{"compound": "magnesium antimonate", "space_group": "P-31m", "system": "temperature: 300", "method": "Boltzmann equation in PET-MAD (on a structure that the potential relaxed and DFT didn't)", "phonon mean free path at 50% cumulative lattice thermal conductivity at 300 K (BTE, machine-learning potential) [nm]": 44.9}
{"compound": "rhombohedral bismuth triselenide", "system": "temperature: 300", "method": "Boltzmann equation in PET-MAD (on a structure that the potential relaxed and DFT didn't)", "phonon mean free path at 50% cumulative lattice thermal conductivity at 300 K (BTE, machine-learning potential) [nm]": 26.7}
{"compound": "BaGeB2O6", "space_group": "R-3", "system": "temperature: 300", "method": "Boltzmann equation in PET-OMat (on a structure that the potential relaxed and DFT didn't)", "phonon mean free path at 50% cumulative lattice thermal conductivity at 300 K (BTE, machine-learning potential) [nm]": 22.2}
{"compound": "CeNiSn", "space_group": "F-43m", "system": "temperature: 300", "method": "Boltzmann equation in PET-OMat (on a structure that the potential relaxed and DFT didn't)", "phonon mean free path at 50% cumulative lattice thermal conductivity at 300 K (BTE, machine-learning potential) [nm]": 13.6}
{"compound": "NaLuO2", "space_group": "R-3m", "system": "temperature: 300", "method": "Boltzmann equation in PET-MAD (on a structure that the potential relaxed and DFT didn't)", "phonon mean free path at 50% cumulative lattice thermal conductivity at 300 K (BTE, machine-learning potential) [nm]": 35.2}
{"compound": "half-Heusler ThNiSn", "system": "temperature: 300", "method": "Boltzmann equation in PET-MAD (on a structure that the potential relaxed and DFT didn't)", "phonon mean free path at 50% cumulative lattice thermal conductivity at 300 K (BTE, machine-learning potential) [nm]": 33.1}
{"compound": "CeLu2O4Cl2", "space_group": "I4/mmm", "system": "temperature: 300", "method": "Boltzmann equation in PET-OMat (on a structure that the potential relaxed and DFT didn't)", "phonon mean free path at 50% cumulative lattice thermal conductivity at 300 K (BTE, machine-learning potential) [nm]": 3.1}
{"compound": "delafossite CuScO2", "space_group": "R-3m", "system": "temperature: 300", "method": "Boltzmann equation in PET-MAD (on a structure that the potential relaxed and DFT didn't)", "phonon mean free path at 50% cumulative lattice thermal conductivity at 300 K (BTE, machine-learning potential) [nm]": 93.6}